Task: estimate the r2SCAN with core polarisation result for NV in diamond (charge state −1, cap: 2 × Ge, strain: (+1, +1, 0)%, ¹³C abundance: 0.57%).
Answer: isotropic hyperfine coupling of ¹³C at C1 150 MHz